Calculations on SrNi2V2O8 (space group R-3) (at 300 K) with r2SCAN+U yield an a-axis lattice thermal conductivity of a single 100 nm grain of 1.9 W m⁻¹ K⁻¹, a lattice thermal conductivity κ_L of an individual 100 nm crystallite along the b axis of 1.9 W m⁻¹ K⁻¹ and an intragrain lattice thermal conductivity along c for a grain size of 100 nm of 1.1 W m⁻¹ K⁻¹.
Calculations on Cu2MnHfS4 (space group I-42m) with r2SCAN and PBEsol+U yield a centre of the most intense infrared absorption band of 346 cm⁻¹, an infrared intensity I_IR of the strongest IR-active phonon of 798 km/mol, a total infrared intensity of 1864 km/mol and a maximum polar LO phonon wavenumber of 371 cm⁻¹.
Calculations on NaMgAs (space group P4/nmm, #129) with DFT-r2SCAN yield a heat of formation of -0.79 eV per atom.
Calculations on electrons in CuIn2AsTe2 (space group I-4m2) with HSE06+SOC yield a thermoelectric power (TEP) at 900 K with doping of 1e+18 per cubic centimetre of -237 uV/K and a thermoelectric power (TEP) at 900 K with doping of 1e+19 per cubic centimetre of -150 uV/K.